Q: What does DFT (PBEsol) give for a (10-10) slab of Ti3TaSn2 (P-3m1) (16.1 Å thick layer)?
A: The DOS near EF (about ±0.2 eV) is 0.896 states/eV per atom.

Task: estimate the DFT (PBEsol) result for the (100) surface of BaCoAuP (P4/nmm) (5.7 Å film) (remark: doubtful: the average over energy may be far from the value at the Fermi level itself, and can even change the other way).
Answer: DOS near EF (about ±0.2 eV) 0.590 states/eV per atom

Q: What does r2SCAN meta-GGA give for a (0001) slab of tantalum digermanide (TaGe2) (P6_222) (4.5 Å thick layer)?
A: The DOS near EF (about ±0.2 eV) is 0.540 states/eV per atom.

Task: estimate the vdW-DF2 result for the (110) surface of Ca3LaGe2 (Pmc21) (12.7 Å film).
Answer: DOS near EF (about ±0.2 eV) 0.511 states/eV per atom

Task: estimate the HSE06 hybrid DFT result for HfRu2Si2 (I4/mmm).
Answer: DOS near EF (about ±0.2 eV) 0.240 states/eV per atom

Q: What does HISS give for Ni3In (Pm-3m)?
A: The DOS near EF (about ±0.2 eV) is 0.276 states/eV per atom and the spin polarisation near the Fermi level is -4.30 %.

Q: What does HSE06 hybrid DFT give for a (100) slab of Hf4CoBi2 (I4/mcm) (10.9 Å thick layer)?
A: The DOS near EF (about ±0.2 eV) is 0.760 states/eV per atom.

Q: What does optPBE-vdW give for a (100) slab of BaCoRhGe2 (I-4m2) (6.1 Å thick layer)?
A: The DOS near EF (about ±0.2 eV) is 0.525 states/eV per atom.

Q: What does r2SCAN+SOC give for a (10-10) slab of YGa3Al2 (P-3m1) (15.7 Å thick layer)?
A: The DOS near EF (about ±0.2 eV) is 0.316 states/eV per atom.

Q: What does DFT (PBEsol) give for HfPd4Al3 (R-3m)?
A: The DOS near EF (about ±0.2 eV) is 0.474 states/eV per atom, the VRH shear modulus G is 34.25 GPa, the E_VRH is 96.25 GPa, the second-order elastic constant C11 is 229.9 GPa, the second-order elastic constant C12 is 139.6 GPa and the second-order elastic constant C13 is 139.7 GPa.

Q: What does GAM give for a (001) slab of V2Au (C2/m) (5.9 Å thick layer)?
A: The DOS near EF (about ±0.2 eV) is 0.962 states/eV per atom.

Q: What does SOGGA give for a (110) slab of Sc5NiAg4 (P4/mmm) (9.3 Å thick layer)?
A: The DOS near EF (about ±0.2 eV) is 0.994 states/eV per atom.

Task: estimate the r2SCAN+rVV10 result for a (001) slab of Mg2PdAu8 (C2/m) (6.2 Å thick layer).
Answer: DOS near EF (about ±0.2 eV) 0.338 states/eV per atom

Task: estimate the r2SCAN meta-GGA result for a (10-11) slab of Mg6PtAg2 (P-3m1) (14.7 Å thick layer).
Answer: DOS near EF (about ±0.2 eV) 0.380 states/eV per atom

Q: What does r2SCAN meta-GGA give for a (100) slab of Zr2TaGe2 (P4/mbm) (3.5 Å thick layer)?
A: The DOS near EF (about ±0.2 eV) is 1.249 states/eV per atom.

Task: estimate the DFT-LDA result for W2ReS5Se (Cm).
Answer: DOS near EF (about ±0.2 eV) 0.414 states/eV per atom

Q: What does OFR2 give for a thin (001)-oriented layer of CaLaSi2 (thickness: approx. 13 Å, indexing: ordered cell, substitution: Ga for outermost Si)?
A: The DOS near EF (about ±0.2 eV) is 0.635 states/eV per atom.

Task: estimate the r2SCAN meta-GGA result for a (110) slab of LaAu2 (Imma) (9.8 Å thick layer).
Answer: DOS near EF (about ±0.2 eV) 0.700 states/eV per atom

Q: What does r2SCAN meta-GGA give for the (10-10) surface of RuAl6Si2 (P-62m) (5.8 Å film)?
A: The DOS near EF (about ±0.2 eV) is 0.278 states/eV per atom.

Q: What does HSE06 hybrid DFT give for ZnAl3 (C2/m)?
A: The DOS near EF (about ±0.2 eV) is 0.325 states/eV per atom and the mean Fermi velocity ⟨vF⟩ is 12.00 10⁵ m/s.

Q: What does HISS give for a (11-20) slab of IrRhZn4Si2 (P-6m2) (8.1 Å thick layer)?
A: The DOS near EF (about ±0.2 eV) is 0.189 states/eV per atom.

Q: What does HSE06 hybrid DFT give for a (100) slab of VPd7 (I4/mmm) (3.9 Å thick layer)?
A: The DOS near EF (about ±0.2 eV) is 0.470 states/eV per atom.

Q: What does r2SCAN meta-GGA give for TiVRuSn (F-43m)?
A: The DOS near EF (about ±0.2 eV) is 0.097 states/eV per atom, the spin polarisation near the Fermi level is -75.32 % and the highest spin magnetic moment among all atomic sites is 2.536 Bohr magnetons.

Q: What does v2-sregTM give for a (010) slab of ScPdAu4 (C2/m) (8.6 Å thick layer)?
A: The DOS near EF (about ±0.2 eV) is 0.516 states/eV per atom.